Computed values

- Zn3FeSe4 (space group Pmm2), carriers: holes: HSE06 with spin-orbit coupling where it matters, averaged at 300 K, over all directions (remark: without spin-orbit coupling) avg. mh* at the HSE06 level 0.73 mₑ
- pyrochlore Dy2Sn2O7: HSE06 with spin-orbit coupling where it matters, averaged at 300 K (remark: without spin-orbit coupling) avg. mh* at the HSE06 level 1.79 mₑ
- Si4BC4P (space group R3m, rhombohedral): HSE06 with spin-orbit coupling where it matters, averaged at 300 K, over all directions avg. mh* at the HSE06 level 0.70 mₑ
- TlF (space group Cmcm, orthorhombic): HSE06 with spin-orbit coupling where it matters, averaged at 300 K, over all directions avg. mh* at the HSE06 level 0.98 mₑ
- Tl2S3 (space group P63mc, hexagonal), carriers: both: HSE06 with spin-orbit coupling where it matters, averaged at 300 K, over all directions avg. mh* at the HSE06 level 0.88 mₑ
- InBO2 (space group R3c), carriers: holes: HSE06 with spin-orbit coupling where it matters, averaged at 300 K, over all directions avg. mh* at the HSE06 level 0.43 mₑ
- InSn2Br5 (space group I4/mcm), carriers: holes: HSE06 with spin-orbit coupling where it matters, averaged at 300 K avg. mh* at the HSE06 level 1.03 mₑ
- Li6Ca2SnS6 (space group R-3, rhombohedral): HSE06 with spin-orbit coupling where it matters, averaged at 300 K, over all directions avg. mh* at the HSE06 level 3.03 mₑ
- NaSr2Y2AsS4 (space group C2/m, monoclinic), carriers: holes: HSE06 with spin-orbit coupling where it matters, averaged at 300 K, over all directions avg. mh* at the HSE06 level 0.67 mₑ
- perovskite HgTiO3 (space group R-3c, rhombohedral): HSE06 with spin-orbit coupling where it matters, averaged at 300 K avg. mh* at the HSE06 level 2.67 mₑ
- alpha-GeTe: HSE06 with spin-orbit coupling where it matters, averaged at 300 K avg. mh* at the HSE06 level 0.22 mₑ; vs experiment: hole mass 0.3 m_e (2e+20 carriers per cm³, density-of-states)
- RhSCl (space group P-3m1, trigonal): HSE06 with spin-orbit coupling where it matters, averaged at 300 K, over all directions avg. mh* at the HSE06 level 1.50 mₑ